## fluorite calcium difluoride, migration of the Ge interstitial, path: the lowest for long-range travel, charge 0
GGA-PBEsol results
remark: not checked against measurements
lowest principal component of the activation elastic dipole tensor, transition state minus the orientation average of the ground state (positive if the crystal expands): -5.6 eV
intermediate principal value of the saddle-point elastic dipole tensor relative to the orientation-averaged ground state (positive = expansive): -4.0 eV
maximum eigenvalue of the elastic dipole difference P_saddle − ⟨P_gs⟩, with ⟨ ⟩ the average over orientations (positive = expansive): 7.2 eV

## reaction Ti(CH3CH(CH3)O)(CH3C(CH3)O)* → Ti(CH3CH(CH3)O)* + CH3C(CH3)O* on Si/Ti-terminated Ti5Si3(0001)
harmonic transition-state theory on RPBE//rev-vdW-DF2 results
remark: the program warned about an electronic state; the saddle has no imaginary mode on a rigid slab
log10 k_fwd (s⁻¹) at 200 °C: 7.0
log10 k_fwd (s⁻¹) at 300 °C: 8.0
log10 k_fwd (s⁻¹) at 400 °C: 8.6
300 °C reverse rate constant per site at unit coverages, log10(k/s⁻¹): 7.4

## zinc-blende GaP (F-43m), Pd on Ga's site, in its lowest form at each charge
HSE results
remark: the spin is unsure; not checked against measurements
change in defect formation energy at -1.5% volumetric strain under hydrostatic deformation, charge state 0: -6 meV
change in defect formation energy at +1.5% volumetric strain under hydrostatic deformation, charge state 0: 5 meV
ΔE_f at -2% biaxial strain in the (001) plane, lowest-energy defect orientation, q = 0: -18 meV
ΔE_f at +2% biaxial strain in the (001) plane, lowest-energy defect orientation, q = 0: 1 meV
change in defect formation energy at -1% strain under uniaxial stress along [110] for charge state 0, most favorable orientation: -3 meV
change in defect formation energy at +1% strain under uniaxial stress along [110] for charge state 0, most favorable orientation: 1 meV

## hydroxylated monoclinic HfO2(-111), with 2.3 terminal OH and 2.3 bridging OH per nm², Zr atom (in C7H11NZr; bonded to N and 5 C, and to 4 O of the surface) of the adsorbed product of the step O-H* + O-Zr(C5H5)(NMe2)2* → (O)2Zr(C5H5)(NMe2)* + HNMe2 (earlier: ZrCp(NMe2)3 binds at O-H and loses NMe2 as HNMe2), coverage 0.76 per nm²
r²SCAN ΔSCF on r²SCAN+rVV10 geometries results
remark: not checked against measurements; the product may have lower forms; less sure for a transition metal in a compound
Zr 3d5/2 core-level shift (CLS) vs. gas-phase CpZr(NMe2)3 Zr bonded to 3 N and 5 C: 0.48 eV
initial-state part of the Zr 3d5/2 shift (relative to Zr bonded to 3 N and 5 C in gaseous ZrCp(NMe2)3): 1.26 eV
final-state (screening) part of the Zr 3d5/2 shift (relative to Zr bonded to 3 N and 5 C in gaseous ZrCp(NMe2)3): -0.78 eV

## 4H-carborundum (P63mc), complex of an O dopant on a C site and an Al dopant on a Si site, lowest-energy structure taken separately for each charge
DD-r²SCAN results
remark: not checked against measurements
Ω_rel at q = 0: 4.4 Å³
slope of the defect formation energy versus biaxial strain in the (001) plane (tensile positive) for charge state 0: -151 meV/%
strain derivative of the defect formation energy for uniaxial stress along [100] (tensile strain positive), charge state 0, minimum over defect orientations: -118 meV/%
maximum ∂E_form/∂ε over orientations, uniaxial tension along [100] with lateral relaxation, charge state 0: 2 meV/%

## α-cristobalite SiO2(101) with 4.9 single silanols per nm², N atom (in a molecule with no bond to the surface; bonded to 2 H and C; accepting an H bond from O, donating an H bond to O) of intact adsorbed tBuNH2, coverage 0.61 per nm²
PBEsol ΔSCF on r²SCAN+rVV10 geometries results
remark: its lab check passed, but had no case like this
E_B(N 1s) (adsorbate-free surface E_vac = 0, calibrated to one experimental line): 405.02 eV

## amorphous In-Ga-Zn-O (In:Ga:Zn = 1:2:1), O atom (neighbours Ga at 1.83 Å (which has 5 O), Ga at 1.89 Å (5 O), In at 2.24 Å (6 O)), pristine structure from quench run 8, 1 eV line broadening, absolute energy scale set by the measured peak of ZnO
LAK with a full core hole on r²SCAN geometries results
remark: not checked against measurements; a learned potential made the glass
absolute height of the 1st of 2 peaks in the oxygen K-edge absorption spectrum: 0.91 Mb
maximum cross-section σ_max of O K-edge absorption peak 2 of 2: 1.04 Mb

## perovskite CaTiO3:Mg,W (1 Mg_Ti + 1 W_Ti per 8 f.u.), stress-free P1 cell, most stable ordering found, pseudocubic frame with a ≤ b ≤ c
r²SCAN+rVV10 results
remark: not checked against measurements; includes local shifts around the defects
mean Ti polar displacement along the a axis: 0.023 Å
average b-axis polar displacement of titanium atoms: 0.001 Å
site-averaged Ti polar displacement δ_c: 0.031 Å